| crystal | symmetry | case | method | remark | result |
|---|---|---|---|---|---|
| hydrogenated amorphous silicon carbide (SiC:H) with 42% H (modelled as Si40C44H60) | - | one CH4 molecule, at one cell's lowest site, centred 2.35 Å from the nearest atom of the undisturbed glass, closest contact H to H 1.90 Å, at rest | r2SCAN+rVV10 | the glass is a bond-switching model | ω_harm of the guest (highest mode, fixed host) 3160 1/cm; rigid-host harmonic frequency ω of guest mode 2 (in descending order of frequency) 3140 1/cm; ω_harm of the guest (3rd highest mode, fixed host) 3120 1/cm; 4th highest harmonic frequency of the guest (host atoms fixed) 3000 1/cm; 5th highest harmonic frequency of the guest (host atoms fixed) 1540 1/cm; 6th highest harmonic frequency of the guest (host atoms fixed) 1530 1/cm |
| pristine Ru(0001) | - | Cl atom (bonded to 3 Ru of the surface) of reacted SiCl2 (split into ClSi (on Ru) and Cl (on Ru)), θ = 0.99 nm⁻² | RPBE ΔSCF on r2SCAN+rVV10 geometries | its lab check passed, but had no case like this; other products may be lower | Cl 2p3/2 XPS peak position on a Fermi-referenced binding-energy scale calibrated with one measured line 198.87 eV |
| freestanding (011)-oriented HfO₂ thin film 8 cation layers thick, cut from the ferroelectric orthorhombic Pca2_1 phase | - | polarization along c, HF adsorbed on both sides, 1 per side per 37 Å² surface cell | PBEsol on r2SCAN+rVV10 geometries | not checked against measurements | polymorph energy of the bulk from which the slab was cut, measured from the monoclinic (P21/c) bulk 60.0 meV per cation |
| Cl-terminated Si₀.₅Ge₀.₅(100)-(2×1) with one Cl per dimer atom | - | etch step (*Ge)(*Si)GeCl2 + HCl(g) → (*Si)GeCl3 + *GeH (HCl breaking the Ge-Ge back bond; once the site has reacted with 1 Cl2), at the Ge that starts bonded to Cl at 2.18, Cl at 2.27, Si at 2.44 and Ge at 2.52 Å, whose 2.52 Å bond breaks, 1.22 nm² cell | r2SCAN+rVV10 | includes the strain of a crowded layer; one random arrangement of the alloy | difference in outward supercell dipole between the transition state and the starting surface (TS minus surface) 0.20 e Å; TS Hirshfeld charge (reacting Cl atom) 0.07 e; TS Hirshfeld charge (reacting H atom) 0.07 e; shift in the cell's outward dipole moment in the adsorbed-product state, referenced to the surface before the step -0.03 e Å |
| interstitial La in a-SiN:H with 20 at.% H | - | q = +2, average of the lowest-energy sites of the cells | r2SCAN | the glass is a bond-switching model; charge or spin leaves the guest in some cells; the guest binds to a flaw of the glass in some cells | Bader charge on the La atom 1.95 e; total magnetic moment 1 Bohr magnetons |
| (102) twin boundary in the monoclinic phase of ZrO₂ | - | - | HSE06 | from thin grains and few k-points, so it can be tenths of an eV off | calculated gap energy Eg 5.37 eV; E_HOMO − E_VBM,bulk -0.04 eV; lowest unoccupied level minus the bulk CBM 0.10 eV |
| low-density non-crystalline InGaZnO₄ (mass density 5.53 g/cm³) | - | Ga atom (bonded to 4 O; 3.97 Å from the defect) at interstitial H (charge -1; as H on metal; nearest metals Zn at 1.7 Å, Zn at 1.7 Å, Ga at 3.3 Å, Zn at 3.5 Å and In at 3.7 Å) | HSE06 on r2SCAN geometries | such values missed their lab check; a learned potential made the glass; usually not the lowest form at this charge | ⁷¹Ga quadrupole coupling constant (C_Q) -15.9 MHz |
| neon–phosphorus neutral-atom pair in isolation | - | lowest-energy electronic solution found | scalar-relativistic r2SCAN | - | energy of the next electron configuration found above the lowest at 0.8 Å separation 0.83 eV; energy of the next electron configuration found above the lowest at 0.9 Å separation 0.88 eV; energy of the next electron configuration found above the lowest at 1.6 Å separation 0.83 eV; energy of the next electron configuration found above the lowest at 1.8 Å separation 0.05 eV; energy of the next electron configuration found above the lowest at 2 Å separation 0.78 eV |
| amorphous In-Ga-Zn oxide (In:Ga:Zn = 2:1:1) | - | O atom (neighbours Ga at 1.89 Å (which has 4 O), In at 2.07 Å (4 O), In at 2.30 Å (6 O); 2.07 Å from the defect) at an O vacancy (charge +2; the missing O was bonded to 4 In; nearest metals In at 2.1 Å, In at 2.2 Å, In at 2.6 Å, In at 2.9 Å and In at 3.5 Å) | r2SCAN | such values missed their lab check; a learned potential made the glass | nuclear quadrupole coupling constant C_Q of ¹⁷O 6.45 MHz; EFG asymmetry parameter η 0.44 |
| NH₂/NH-terminated β-Si₃N₄(0001) with 6.0 NH₂ nm⁻² and 6.0 NH nm⁻² | - | C atom (bonded to 3 H and In; one of 3 alike) of intact adsorbed InMe3, θ = 0.67 nm⁻² | r2SCAN ΔSCF on r2SCAN+rVV10 geometries | not checked against measurements | C 1s core-level shift (CLS) referenced to C with 3 H and one In as bonded neighbors in the free TMIn molecule -2.17 eV; initial-state part of the C 1s shift (relative to C bonded to 3 H and In in gaseous InMe3) -1.21 eV; final-state (screening) part of the C 1s shift (relative to C bonded to 3 H and In in gaseous InMe3) -0.96 eV |
| Mo(110), with half a layer of O in threefold hollows (2×1) | - | surface Mo atom (bonded to O, H and 10 Mo, and to O of the adsorbate; 1.2 Å below the adsorbate-free surface's top heavy atom) beside the adsorbed product of the step H2O → OH* + H* (H2O dissociates at a bond to H), coverage 0.89 per nm² | PBEsol ΔSCF on r2SCAN+rVV10 geometries | the product may have lower forms | Mo 3d5/2 XPS peak position on a Fermi-referenced binding-energy scale calibrated with one measured line 228.24 eV; binding energy offset of the molybdenum 3d5/2 photoemission peak from the substrate's own peak 0.35 eV |
| hydrogen interstitial (H_i) in a-In-Ga-Zn-O with In:Ga:Zn = 1:1:2 | - | 162-atom cell, configuration 5 | HSE06 (relaxed in HSE06) + transition-state theory with r2SCAN prefactors | a learned potential made the glass; the activation energy is too high, to judge by measurements | activation energy for defect diffusion (charge +1, 100–400 °C) 1.30 eV; base-10 logarithm of the diffusivity prefactor D0 in cm²/s in the +1 charge state, 100–400 °C -1.4 |
| Ta(NH₂)F* → Ta(NH₂)* + F* on the N-terminated ε-TaN(10-11) surface | - | - | rev-vdW-DF2 | this method missed its lab check | energy barrier for the surface reaction from the adsorbed initial state 1.06 eV |
| the second intermediate in the aqueous cleavage of the Si-Ge bond of SiH(GeH3)(OH)-GeH3 (a cluster model of SiGe) by HF2⁻ | - | 3 further explicit waters, etchant at 1 mol/L, associative path; at this point: with the bond broken and a new group on the center | B3LYP-D4/C-PCM | - | r(Si–Ge_leaving) 3.604 angstrom; length of the new Si-F bond 1.648 angstrom; bond angle between the newly attached and departing groups 177 deg |
| I | No. 71 | relaxed using the r2SCAN functional, a the shortest axis and c the longest | r2SCAN with spin–orbit coupling + Boltzmann transport with a constant mean free path | not checked against measurements; without dispersion, so weakly bound layers or chains may lie too far apart; the lattice has imaginary phonons at 295 K in one or more functionals | transverse Lorentz-force magnetoresistance Δρ/ρ (mean over three axes, B × MFP = 100 T nm) 0.11 %; transverse Lorentz-force magnetoresistance Δρ/ρ (mean over three axes, B × MFP = 1000 T nm) 8.8 %; longitudinal Lorentz-force magnetoresistance Δρ/ρ0 (three-axis mean, B × mean free path = 100 T nm) 0.093 %; longitudinal Lorentz-force magnetoresistance Δρ/ρ0 (three-axis mean, B × mean free path = 1000 T nm) 6.1 % |
| the reaction 2 Ru(Me-amd)2(CO)2(g) + 3 SiH4(g) → Ru2Si3(s) + 6 C2H4(g) + 4 HCN(g) + 4 CO(g) + 4 H2(g) + 4 NH3(g) | - | Me-amd: N,N'-dimethylacetamidinate | rev-vdW-DF2 | this method missed its lab check, putting depositions too far uphill | ΔE_elec of reaction 8.08 eV; ΔG at 200 °C with each gas at 1 bar -4.44 eV; ΔG at 300 °C with each gas at 1 bar -6.84 eV; ΔG at 400 °C with each gas at 1 bar -9.22 eV |
| gas-phase abstraction Ru(chd)(CO)3 + OH → Ru(cyclo[CH2CHCHCHCHCH])(CO)3 + H2O | - | chd: 1,3-cyclohexadiene | transition-state theory with Eckart tunneling on ωB97M-V//ωB97X-D3(BJ) | not checked against measurements; overstated, as the saddle lies below the reactants | log10 of the reaction efficiency k/k_coll at 100 °C in the high-pressure limit -2.9; log10 of the reaction efficiency k/k_coll at 200 °C in the high-pressure limit -3.1; log10 of the reaction efficiency k/k_coll at 300 °C in the high-pressure limit -3.1; log10 of the reaction efficiency k/k_coll at 400 °C in the high-pressure limit -3.2 |
| the gas-phase dissociative electron attachment e⁻ + EtCOMe → CH3CH2CO⁻ + CH3 | - | parent molecule: 2-butanone | r2SCAN-D4//ωB97X-D3(BJ) | not checked against measurements | 0 K thermochemical limit for the reaction 3.05 eV |
| Ga₂O₃ (amorphous) | - | O atom (bonded to 3 Ga; 3.63 Å from the defect) at interstitial H (charge -1; as a hydroxyl; nearest metals Ga at 2.4 Å, Ga at 2.4 Å, Ga at 2.5 Å, Ga at 2.8 Å and Ga at 3.2 Å) | r2SCAN | such values missed their lab check; a learned potential made the glass; metals trap two of the electrons, and in HSE06 such forms are almost never as stable as charge +1; includes a lasting rearrangement of the glass | nuclear quadrupole coupling constant C_Q of ¹⁷O 5.11 MHz; EFG asymmetry parameter η 0.14 |
| 4H-SiC | - | rhodium in an interstitial position (Rhᵢ), total spin moment of 2 μB in the +1 charge state and 1 μB in the 0 charge state, with a metastable structure in the +1 charge state | DD-r2SCAN | other motions may carry the capture; the carrier changes its orbital on the way; such barriers missed their lab check, and real ones can be far lower | electron capture barrier from Marcus theory (initial charge state +1) 1.48 eV |
| model SiOCH: methylated a-SiO₂, 2.8 Si-CH₃ nm⁻², 1.4 OH nm⁻² | - | bis(acetylacetonato)dicarbonylruthenium adsorbed, 1.45 nm² surface unit cell | transition-state theory on rev-vdW-DF2//r2SCAN+rVV10 | not checked against measurements; one patch of a glass that a learned potential made; the slab may have a lower form | Arrhenius activation energy of molecular desorption at 250 °C 0.86 eV; log10 of the molecular desorption rate constant in s⁻¹ at 150 °C 9.5; log10 of the molecular desorption rate constant in s⁻¹ at 250 °C 11.5; log10 of the molecular desorption rate constant in s⁻¹ at 350 °C 12.8 |
| gas-phase reaction Nb(OEt)5 → NbH(OEt)4 + MeCHO | - | - | PBE0-D3(BJ) | - | transition-state imaginary wavenumber (magnitude) 81 1/cm; breaking C-H bond length in the transition state 2.277 angstrom; breaking Nb-O bond length in the transition state 2.475 angstrom; dTS(Nb-H), forming bond 1.826 angstrom |
| skutterudite LaRu₄P₁₂ | - | r²SCAN geometry | r2SCAN with spin–orbit coupling | - | mean Fermi velocity vF 2.50 ×10⁵ m/s |
| gaseous CoI | - | name: cobalt monoiodide | CCSD(T)//ωB97X-D3(BJ) | not checked against measurements | IE_v 8.26 eV; adiabatic ionisation energy 8.26 eV |
| W_Mo in MoSi₂(112) (tetragonal, Si-terminated, site depth 1.1 Å) | - | - | BEEF-vdW on rescaled rev-vdW-DF2 geometries | the same calculation in rev-vdW-DF2 missed its lab check on pure metals | substitution energy of W for Mo relative to bulk W and bulk Mo 0.50 eV; segregation energy ΔE_seg referenced to a like site 5.0 Å beneath the surface (negative values favour this site) 0.03 eV |
| single Zn atom on suspended graphene with a one-ring pore (six C atoms removed) and O substituted at its 6 rim sites | - | - | HSE06+rVV10 on r2SCAN+rVV10 geometries | not checked against measurements | penetration barrier through the sheet from the landing site 0.49 eV |
| OH* → H* + O* on Al-terminated Al₃Ta(110) | - | - | harmonic transition-state theory on optB88-vdW//rev-vdW-DF2 | the same calculation in rev-vdW-DF2 missed its lab check on barriers | base-10 logarithm of the forward reaction rate constant in s⁻¹ at 200 °C 4.4; base-10 logarithm of the forward reaction rate constant in s⁻¹ at 300 °C 5.8; base-10 logarithm of the forward reaction rate constant in s⁻¹ at 400 °C 6.9 |
| •Ge≡Ge3 defect near the GeO₂/Ge(001) interface in model 2 | - | Fermi level at the VBM of Ge, H₂ molecules as reference, 0.0 Å into Ge from interface 2 | HISS | one site in one model; not checked against measurements | formation energy starting from the H-saturated site, charge state q = +1 1.20 eV; formation energy starting from the H-saturated site, charge state q = 0 0.90 eV; formation energy starting from the H-saturated site, charge state q = -1 1.16 eV |
| native copper oxide modeled as Cu₂O(100) with 5.6 bridging OH nm⁻² | - | reaction aniline → NHPh* + H* (by N-H scission), 10 Pa gas pressure, 1.43 nm² cell | transition-state theory on optB88-vdW//r2SCAN+rVV10 | r2SCAN+rVV10 missed its lab check on sticking probabilities; with estimated vibrations | log10[k(250 °C)/s⁻¹] for the adsorbed precursor state reacting 5.9 |
| B in-diffusion saddle point for the mixed Co–Si termination of CoSi(100) | - | 1.3 × 10¹⁴ B atoms/cm², between the preferred adsorption site and the preferred site up to 2.15 Å below the surface | rev-vdW-DF2 | - | B height above the topmost atoms of the clean surface -0.15 angstrom; distance from the boron atom to its nearest cobalt neighbor 1.82 angstrom; distance from the boron atom to its nearest silicon neighbor 2.03 angstrom; B Bader charge -0.75 e |
| alpha-Ge | - | argon interstitial migration, path: the lowest for long-range travel, charge 0 | r2SCAN | this method missed its lab check | migration volume (positive if pressure raises the barrier) 2.8 Å³; strain derivative of the migration barrier for biaxial strain in the (001) plane (tensile positive) -16 meV/%; minimum strain derivative of the migration barrier over orientations, uniaxial stress along [110] (tensile strain positive) -76 meV/%; maximum strain derivative of the migration barrier over orientations, uniaxial stress along [110] (tensile strain positive) 60 meV/% |
| polar orthorhombic (Pca21) Hf0.5Zr0.5O2 with Ti on 6.25% of the cation sites | - | (001) film at +1% biaxial strain, one quasi-random Hf15Zr15Ti2O64 cell, single domain, axis 1 the long one and 3 along the polarization as counted from fluorite | LDA | not checked against measurements | stiffness tensor element c44 86 GPa; stiffness tensor element c55 82 GPa; stiffness tensor element c66 123 GPa |